DFT results

When LiIrSe2 [Pnma] is calculated with r²SCAN, the total magnetic moment per atom is 0.00 μB per atom.